crystal & system & theory & remark & result \\
\hline
protonolysis reaction HfCl$_{4}$ + CH$_{3}$C(O)OH → Hf(CH$_{3}$C(O)O)Cl$_{3}$ + HCl in the gas phase & - & transition-state theory with Eckart tunneling on CCSD(T)//ωB97X-D3(BJ) & the same calculation in ωB97M-V missed its lab check on rates; overstated, as the saddle lies below the reactants; its basis overbinds saddles with such heavy atoms, so the barrier is probably too low & base-10 logarithm of the limiting high-pressure rate constant k$_{∞}$ in cm³ molecule⁻¹ s⁻¹ at 100 °C -13.3; base-10 logarithm of the limiting high-pressure rate constant k$_{∞}$ in cm³ molecule⁻¹ s⁻¹ at 200 °C -13.5; base-10 logarithm of the limiting high-pressure rate constant k$_{∞}$ in cm³ molecule⁻¹ s⁻¹ at 300 °C -13.6; base-10 logarithm of the limiting high-pressure rate constant k$_{∞}$ in cm³ molecule⁻¹ s⁻¹ at 400 °C -13.7 \\
the gas-phase protolysis SiF4 + CH3SH → SiF3SCH3 + HF & - & transition-state theory with Eckart tunneling on PW6B95-D3(BJ)//ωB97X-D3(BJ) & the same calculation in ωB97M-V missed its lab check on rates & base-10 logarithm of the limiting high-pressure rate constant k$_{∞}$ in cm³ molecule⁻¹ s⁻¹ at 100 °C -34.5; base-10 logarithm of the limiting high-pressure rate constant k$_{∞}$ in cm³ molecule⁻¹ s⁻¹ at 200 °C -30.1; base-10 logarithm of the limiting high-pressure rate constant k$_{∞}$ in cm³ molecule⁻¹ s⁻¹ at 300 °C -27.2; base-10 logarithm of the limiting high-pressure rate constant k$_{∞}$ in cm³ molecule⁻¹ s⁻¹ at 400 °C -25.2 \\
gas-phase conversion of AlF$_{3}$ to Al(PH$_{2}$)F$_{2}$ via protonolysis by PH$_{3}$ with release of HF & - & transition-state theory with Eckart tunneling on PBE0-D3(BJ)//ωB97X-D3(BJ) & the same calculation in ωB97M-V missed its lab check on rates & base-10 logarithm of the limiting high-pressure rate constant k$_{∞}$ in cm³ molecule⁻¹ s⁻¹ at 100 °C -24.0; base-10 logarithm of the limiting high-pressure rate constant k$_{∞}$ in cm³ molecule⁻¹ s⁻¹ at 200 °C -21.3; base-10 logarithm of the limiting high-pressure rate constant k$_{∞}$ in cm³ molecule⁻¹ s⁻¹ at 300 °C -19.7; base-10 logarithm of the limiting high-pressure rate constant k$_{∞}$ in cm³ molecule⁻¹ s⁻¹ at 400 °C -18.6 \\
gas-phase oxidative addition Rh(C$_{2}$H$_{4}$)$_{2}$(acac) + CH$_{3}$OH -> RhH(C$_{2}$H$_{4}$)$_{2}$(CH$_{3}$O)(acac) (acac = acetylacetonate) & acac: acetylacetonate & transition-state theory with Eckart tunneling on r2SCAN-D4//ωB97X-D3(BJ) & the same calculation in ωB97M-V missed its lab check on rates; may be far slower at low pressure & base-10 logarithm of the limiting high-pressure rate constant k$_{∞}$ in cm³ molecule⁻¹ s⁻¹ at 100 °C -31.8; base-10 logarithm of the limiting high-pressure rate constant k$_{∞}$ in cm³ molecule⁻¹ s⁻¹ at 200 °C -28.2; base-10 logarithm of the limiting high-pressure rate constant k$_{∞}$ in cm³ molecule⁻¹ s⁻¹ at 300 °C -25.8; base-10 logarithm of the limiting high-pressure rate constant k$_{∞}$ in cm³ molecule⁻¹ s⁻¹ at 400 °C -24.0 \\
exchange reaction InF$_{3}$(g) + SiH(CH$_{3}$)$_{3}$(g) → InHF$_{2}$(g) + SiF(CH$_{3}$)$_{3}$(g) & - & transition-state theory with Eckart tunneling on r2SCAN-D4//ωB97X-D3(BJ) & not checked against measurements; overstated, as the saddle lies below the reactants & base-10 logarithm of the limiting high-pressure rate constant k$_{∞}$ in cm³ molecule⁻¹ s⁻¹ at 100 °C -10.1; base-10 logarithm of the limiting high-pressure rate constant k$_{∞}$ in cm³ molecule⁻¹ s⁻¹ at 200 °C -11.0; base-10 logarithm of the limiting high-pressure rate constant k$_{∞}$ in cm³ molecule⁻¹ s⁻¹ at 300 °C -11.5; base-10 logarithm of the limiting high-pressure rate constant k$_{∞}$ in cm³ molecule⁻¹ s⁻¹ at 400 °C -11.9 \\
gas-phase reaction HN(CH3)2 + SiCl(OSiH3)3 → HCl + Si(OSiH3)3(N(CH3)2) & second reactant: a molecular model of a chloride; surface modeled: silica & transition-state theory with Eckart tunneling on PW6B95-D3(BJ)//ωB97X-D3(BJ) & not checked against measurements; overstated, as the saddle lies below the reactants & base-10 logarithm of the limiting high-pressure rate constant k$_{∞}$ in cm³ molecule⁻¹ s⁻¹ at 100 °C -17.9; base-10 logarithm of the limiting high-pressure rate constant k$_{∞}$ in cm³ molecule⁻¹ s⁻¹ at 200 °C -17.6; base-10 logarithm of the limiting high-pressure rate constant k$_{∞}$ in cm³ molecule⁻¹ s⁻¹ at 300 °C -17.3; base-10 logarithm of the limiting high-pressure rate constant k$_{∞}$ in cm³ molecule⁻¹ s⁻¹ at 400 °C -17.0 \\
protonolysis reaction MoBr$_{4}$ + HN(CH$_{3}$)$_{2}$ → Mo(N(CH$_{3}$)$_{2}$)Br$_{3}$ + HBr in the gas phase & - & transition-state theory with Eckart tunneling on PBE0-D3(BJ)//ωB97X-D3(BJ) & the same calculation in ωB97M-V missed its lab check on rates & base-10 logarithm of the limiting high-pressure rate constant k$_{∞}$ in cm³ molecule⁻¹ s⁻¹ at 100 °C -16.5; base-10 logarithm of the limiting high-pressure rate constant k$_{∞}$ in cm³ molecule⁻¹ s⁻¹ at 200 °C -16.0; base-10 logarithm of the limiting high-pressure rate constant k$_{∞}$ in cm³ molecule⁻¹ s⁻¹ at 300 °C -15.6; base-10 logarithm of the limiting high-pressure rate constant k$_{∞}$ in cm³ molecule⁻¹ s⁻¹ at 400 °C -15.3 \\
gas-phase abstraction MoH2(EtCp)2 + OH → MoH2(cyclo[C(CHCH3)CHCHCHCH])(EtCp) + H2O & - & transition-state theory with Eckart tunneling on PBE0-D3(BJ)//ωB97X-D3(BJ) & not checked against measurements; overstated, as the saddle lies below the reactants & base-10 logarithm of the limiting high-pressure rate constant k$_{∞}$ in cm³ molecule⁻¹ s⁻¹ at 100 °C -9.3; base-10 logarithm of the limiting high-pressure rate constant k$_{∞}$ in cm³ molecule⁻¹ s⁻¹ at 200 °C -9.2; base-10 logarithm of the limiting high-pressure rate constant k$_{∞}$ in cm³ molecule⁻¹ s⁻¹ at 300 °C -9.3; base-10 logarithm of the limiting high-pressure rate constant k$_{∞}$ in cm³ molecule⁻¹ s⁻¹ at 400 °C -9.5 \\
the gas-phase reaction Ru(C2H5)Cp(CO)2 + Si(NH2)(OSiH3)3 → Ru(NH2)Cp(CO)2 + Si(OSiH3)3(CH2CH3) & second reactant: a molecular model of an amino group on oxide; surface modeled: silicon oxynitride & transition-state theory with Eckart tunneling on ωB97M-V//ωB97X-D3(BJ) & not checked against measurements; part of the path wasn't followed, so the barrier may be higher & base-10 logarithm of the limiting high-pressure rate constant k$_{∞}$ in cm³ molecule⁻¹ s⁻¹ at 100 °C -51.4; base-10 logarithm of the limiting high-pressure rate constant k$_{∞}$ in cm³ molecule⁻¹ s⁻¹ at 200 °C -44.4; base-10 logarithm of the limiting high-pressure rate constant k$_{∞}$ in cm³ molecule⁻¹ s⁻¹ at 300 °C -39.8; base-10 logarithm of the limiting high-pressure rate constant k$_{∞}$ in cm³ molecule⁻¹ s⁻¹ at 400 °C -36.6 \\
bimolecular gas-phase abstraction step Cl + CoH(PF$_{3}$)$_{4}$ → Co(PF$_{3}$)$_{4}$ + HCl & - & transition-state theory with Eckart tunneling on PW6B95-D3(BJ)//ωB97X-D3(BJ) (ωB97X-V for some structures) & not checked against measurements; in ωB97M-V at 300 °C it's limited by collisions, so only an upper bound; overstated, as the saddle lies below the reactants & base-10 logarithm of the limiting high-pressure rate constant k$_{∞}$ in cm³ molecule⁻¹ s⁻¹ at 100 °C -9.4; base-10 logarithm of the limiting high-pressure rate constant k$_{∞}$ in cm³ molecule⁻¹ s⁻¹ at 200 °C -9.4; base-10 logarithm of the limiting high-pressure rate constant k$_{∞}$ in cm³ molecule⁻¹ s⁻¹ at 300 °C -9.3; base-10 logarithm of the limiting high-pressure rate constant k$_{∞}$ in cm³ molecule⁻¹ s⁻¹ at 400 °C -9.3 \\
formation of SiH$_{2}$N(CH$_{3}$)$_{2}$ and CHF$_{3}$ from SiH$_{3}$N(CH$_{3}$)$_{2}$ and CF$_{3}$ via gas-phase abstraction & - & transition-state theory with Eckart tunneling on ωB97M-V//ωB97X-D3(BJ) & - & base-10 logarithm of the limiting high-pressure rate constant k$_{∞}$ in cm³ molecule⁻¹ s⁻¹ at 100 °C -15.4; base-10 logarithm of the limiting high-pressure rate constant k$_{∞}$ in cm³ molecule⁻¹ s⁻¹ at 200 °C -15.1; base-10 logarithm of the limiting high-pressure rate constant k$_{∞}$ in cm³ molecule⁻¹ s⁻¹ at 300 °C -14.9; base-10 logarithm of the limiting high-pressure rate constant k$_{∞}$ in cm³ molecule⁻¹ s⁻¹ at 400 °C -14.7 \\
gas-phase oxidative addition WCp2 + CH4 → WH(CH3)Cp2 & - & transition-state theory with Eckart tunneling on PW6B95-D3(BJ)//ωB97X-D3(BJ) & the same calculation in ωB97M-V missed its lab check on rates; needs a change of spin, so may be far slower; may be far slower at low pressure; a path in another spin may be far faster; strong spin-orbit coupling is left out & log10 of the high-pressure rate constant k$_{∞}$ (cm³ molecule⁻¹ s⁻¹) on the triplet potential energy surface at T = 100 °C -36.0; log10 of the high-pressure rate constant k$_{∞}$ (cm³ molecule⁻¹ s⁻¹) on the triplet potential energy surface at T = 200 °C -31.0; log10 of the high-pressure rate constant k$_{∞}$ (cm³ molecule⁻¹ s⁻¹) on the triplet potential energy surface at T = 300 °C -27.6; log10 of the high-pressure rate constant k$_{∞}$ (cm³ molecule⁻¹ s⁻¹) on the triplet potential energy surface at T = 400 °C -25.2 \\
the gas-phase ligand exchange Co(tmeda)Cl2 + SiH(CH3)3 → CoH(tmeda)Cl + SiCl(CH3)3 & tmeda: tetramethylethylenediamine & transition-state theory with Eckart tunneling on ωB97M-V//ωB97X-D3(BJ) & not checked against measurements & base-10 logarithm of the limiting high-pressure rate constant k$_{∞}$ in cm³ molecule⁻¹ s⁻¹ at 100 °C -29.9; base-10 logarithm of the limiting high-pressure rate constant k$_{∞}$ in cm³ molecule⁻¹ s⁻¹ at 200 °C -26.9; base-10 logarithm of the limiting high-pressure rate constant k$_{∞}$ in cm³ molecule⁻¹ s⁻¹ at 300 °C -25.0; base-10 logarithm of the limiting high-pressure rate constant k$_{∞}$ in cm³ molecule⁻¹ s⁻¹ at 400 °C -23.6 \\
the gas-phase ligand exchange MoCl4 + Al(C2H5)3 → Mo(C2H5)Cl3 + Al(C2H5)2Cl & - & transition-state theory with Eckart tunneling on PW6B95-D3(BJ)//ωB97X-D3(BJ) (ωB97X-V for some structures) & not checked against measurements; in ωB97M-V at 300 °C it's limited by collisions, so only an upper bound; a far lower saddle may exist; overstated, as the saddle lies below the reactants & base-10 logarithm of the limiting high-pressure rate constant k$_{∞}$ in cm³ molecule⁻¹ s⁻¹ at 100 °C -9.6; base-10 logarithm of the limiting high-pressure rate constant k$_{∞}$ in cm³ molecule⁻¹ s⁻¹ at 200 °C -9.5; base-10 logarithm of the limiting high-pressure rate constant k$_{∞}$ in cm³ molecule⁻¹ s⁻¹ at 300 °C -9.5; base-10 logarithm of the limiting high-pressure rate constant k$_{∞}$ in cm³ molecule⁻¹ s⁻¹ at 400 °C -9.5 \\
gas-phase protolysis Pt(acac)2 + (CH3)3CNH2 → Pt((CH3)3CNH)(acac) + Hacac & Hacac: acetylacetone (enol), acac: acetylacetonate & transition-state theory with Eckart tunneling on ωB97M-V//ωB97X-D3(BJ) & this method missed its lab check on rates & base-10 logarithm of the limiting high-pressure rate constant k$_{∞}$ in cm³ molecule⁻¹ s⁻¹ at 100 °C -28.9; base-10 logarithm of the limiting high-pressure rate constant k$_{∞}$ in cm³ molecule⁻¹ s⁻¹ at 200 °C -24.9; base-10 logarithm of the limiting high-pressure rate constant k$_{∞}$ in cm³ molecule⁻¹ s⁻¹ at 300 °C -23.1; base-10 logarithm of the limiting high-pressure rate constant k$_{∞}$ in cm³ molecule⁻¹ s⁻¹ at 400 °C -21.9 \\
the gas-phase ligand exchange SiF2(CH3)2 + Al(CH3)3 → SiF(CH3)3 + Al(CH3)2F & - & transition-state theory with Eckart tunneling on PBE0-D3(BJ)//ωB97X-D3(BJ) & not checked against measurements & base-10 logarithm of the limiting high-pressure rate constant k$_{∞}$ in cm³ molecule⁻¹ s⁻¹ at 100 °C -23.7; base-10 logarithm of the limiting high-pressure rate constant k$_{∞}$ in cm³ molecule⁻¹ s⁻¹ at 200 °C -22.0; base-10 logarithm of the limiting high-pressure rate constant k$_{∞}$ in cm³ molecule⁻¹ s⁻¹ at 300 °C -20.8; base-10 logarithm of the limiting high-pressure rate constant k$_{∞}$ in cm³ molecule⁻¹ s⁻¹ at 400 °C -19.9 \\